Calculated properties

Within r²SCAN+rVV10, a shorted capacitor of polar (Pca21) Hf0.5Zr0.5O2 (001) between Ti-ended TiN(111) electrodes (8 cation planes thick, ordered alloy, rock-salt TiN strained to fit the film, single domain, polarization counted from cubic fluorite, with Sn in place of all the outermost cations at its top interface, polarized toward the top interface, planes counted from the interface that the polarization points away from) (remark: not checked against measurements; an interface reacted) is found to have a DOS at the Fermi level in cation layer 1 of 0.19 per eV per cation, a DOS at the Fermi level in cation layer 2 of 0.0090 per eV per cation, a DOS at the Fermi level in cation layer 3 of 0.00095 per eV per cation, a DOS at the Fermi level in cation layer 4 of 8e-05 per eV per cation, a DOS at the Fermi level in cation layer 5 of 0.00010 per eV per cation and a DOS at the Fermi level in cation layer 6 of 0.0011 per eV per cation. Within r²SCAN+rVV10, a parallel-plate capacitor of wurtzite-type Al0.67Sc0.33N(0001) with both Mo(110) plates grounded (8 cation planes thick, ordered alloy with zigzag chains of the rarer cation, bcc Mo strained to fit the film, single domain, with Y in place of all the outermost cations at its top interface, polarized toward the top interface, planes counted from the interface that the polarization points away from) (remark: not checked against measurements; an interface reacted) is found to have a DOS at the Fermi level in cation layer 1 of 0.041 per eV per cation, a DOS at the Fermi level in cation layer 2 of 0.0043 per eV per cation, a DOS at the Fermi level in cation layer 3 of 0.00054 per eV per cation, a DOS at the Fermi level in cation layer 4 of 0.00010 per eV per cation, a DOS at the Fermi level in cation layer 5 of 0.00041 per eV per cation and a DOS at the Fermi level in cation layer 6 of 0.0018 per eV per cation. Within r²SCAN+rVV10, a short-circuited TiN(111)/ZrO2(001)/TiN(111) capacitor with a polar Pca2_1 film and Ti-terminated electrodes (8 cation planes thick, rock-salt TiN strained to fit the film, abrupt single-domain model, polarization counted from cubic fluorite, with 1/2 O removed and 1/2 N added for each outermost cation at its top interface, polarized away from the top interface, planes counted from the interface that the polarization points away from) (remark: not checked against measurements) is found to have a DOS at the Fermi level in cation layer 1 of 0.11 per eV per cation, a DOS at the Fermi level in cation layer 2 of 0.0085 per eV per cation, a DOS at the Fermi level in cation layer 3 of 0.0011 per eV per cation, a DOS at the Fermi level in cation layer 4 of 0.00076 per eV per cation, a DOS at the Fermi level in cation layer 5 of 0.0032 per eV per cation and a DOS at the Fermi level in cation layer 6 of 0.037 per eV per cation. tetragonal (P4mm) PbZr0.5Ti0.5O3(001) sandwiched between short-circuited Rh(001) electrodes (16 cation planes thick, ending in (Zr,Ti)O2 below and PbO above, ordered alloy, fcc Rh strained to fit the film, single domain, polarized away from the top interface, planes counted from the interface that the polarization points away from) was studied in r²SCAN+rVV10 (remark: not checked against measurements; the electrode is strained by up to 6.0%; an interface reacted), where its DOS at the Fermi level in cation layer 1 equals 0.13 per eV per cation, its DOS at the Fermi level in cation layer 2 equals 0.028 per eV per cation, its DOS at the Fermi level in cation layer 3 equals 0.0037 per eV per cation, its DOS at the Fermi level in cation layer 4 equals 0.00072 per eV per cation, its DOS at the Fermi level in cation layer 5 equals 0.00012 per eV per cation and its DOS at the Fermi level in cation layer 6 equals 1.9e-05 per eV per cation.